Simulation summary

With rev-vdW-DF2, we obtain for La4Cr4SeS (C2/m) (remark: not the ground state; doubtful: it includes the strain energy of another functional's geometry) a formation energy of -0.48 eV per atom.
Calculations on TaTiN2 (Pmma) with MACE-MPA-0 (machine-learned potential) yield a formation energy of -1.25 eV per atom.
With GGA-PBEsol, we obtain for BaSrRu4Ge2AsP (Amm2) a formation energy of -0.66 eV per atom.
Calculations on CaPd2Ag4 (I4/mmm) with r²SCAN+SOC yield a formation energy of -0.24 eV per atom.
With GGA-PBEsol, we obtain for LiIrS2 (P-3m1) a formation energy of -0.81 eV per atom.
With HSE06, we obtain for Nb5Cu (Cmmm) a formation energy of 0.08 eV per atom.
With LDA, we obtain for LuScZnIn (I4/mmm) (remark: doubtful: it includes the strain energy of another functional's geometry) a formation energy of -0.42 eV per atom.
Calculations on ScCo2Zr (Fm-3m) with PET-OMat-S (machine-learned potential) yield a formation energy of -0.36 eV per atom.
With HSE06, we obtain for BaTaN2 (R-3m) a formation energy of -0.90 eV per atom.
With r²SCAN+rVV10, we obtain for TiNiIrSn (I-4m2) a formation energy of -0.55 eV per atom.
With r²SCAN, we obtain for Mo2Al3 (Fdd2) a formation energy of -0.15 eV per atom.
With r²SCAN+D3(BJ), we obtain for Cd3Sc3As3Se2S (Cm) (remark: doubtful: it includes the strain energy of another functional's geometry) a formation energy of -0.96 eV per atom.
Calculations on CsRbMg2As2 (P4mm) with LDA yield a formation energy of -0.81 eV per atom.
Experimentally, SiO2 (low quartz (α-quartz), P3121) has a formation enthalpy of -910.9 kJ/mol, or -3.147 eV/atom (298 K). Calculations on fluorite-type SiO2 with LDA yield a formation energy of -2.05 eV per atom.
With AM05, we obtain for KZrAsO5 (C2/c) a formation energy of -2.19 eV per atom.
With BEEF-vdW, we obtain for La2ZrTaGe2 (Immm) a formation energy of -0.54 eV per atom.
With PET-MAD-S 1.6+D3(BJ) (machine-learned potential), we obtain for In6P4SbAs (Cm) a formation energy of -0.31 eV per atom.
With optB86b-vdW, we obtain for AlIn3Te4 (I422) (remark: doubtful: it includes the strain energy of another functional's geometry) a formation energy of -0.16 eV per atom.
Calculations on Sc2TiGaO (P4/mmm) with HSE06 yield a formation energy of -1.47 eV per atom.
Calculations on Ta5NbSi4 (P4/m) with r²SCAN+D3(BJ) yield a formation energy of -0.65 eV per atom.
With GGA-PBEsol, we obtain for Be2CdHgSe4 (I-4) a formation energy of -0.57 eV per atom.
Calculations on Ga4AlAsSb4 (R3m) with HSE06 (remark: doubtful: it includes the strain energy of another functional's geometry) yield a formation energy of -0.28 eV per atom.
With PET-MAD-S 1.6 (machine-learned potential), we obtain for CuSnBiTe (R3m) a formation energy of -0.02 eV per atom.
With SCAN+rVV10, we obtain for Cs2WO2F4 (C2/m) a formation energy of -2.78 eV per atom.
Calculations on Zr2Pd2Ag2InAl (P-4m2) with r²SCAN yield a formation energy of -0.50 eV per atom.
Calculations on MgCu2GeSe4 (I-42m) with AM05 yield a formation energy of -0.40 eV per atom.
Calculations on TiNbMoZn (P4mm) with N12 yield a formation energy of -0.13 eV per atom.
Calculations on YNi3Au2 (P6/mmm) with r²SCAN+rVV10 yield a formation energy of -0.33 eV per atom.
Calculations on W2GeSi (Fm-3m) with GGA-PBEsol yield a formation energy of 0.21 eV per atom.
With AM05, we obtain for Ba2Au4ZnGaIn2 (C222) a formation energy of -0.49 eV per atom.
Calculations on Ti4WPd3 (P4/mmm) with PET-MAD-S 1.6 (machine-learned potential) yield a formation energy of -0.42 eV per atom.
With LDA, we obtain for Ti6PdIn (Pm-3) a formation energy of -0.30 eV per atom.